According to PBEsol0, ZnGeS₂ [R3m] (constrained to the ZnGeSe₂ lattice) has a calculated band-gap energy of 2.5 eV.
According to rMS-RPBEl, Cs₂MnF₂Cl₄ [I4/mmm] has an enthalpy of formation of -1.8 eV/atom.
At the MS2 level, LaAsO₃ [R3m] (remark: doubtful) shows a directional harmonic mean hole mass ⟨1/mh*⟩⁻¹ of 4.152 m0.
According to DFT (LDA), BaPb₃Se₄ [Cmmm] has an atomic volume of 29 Å^3/atom.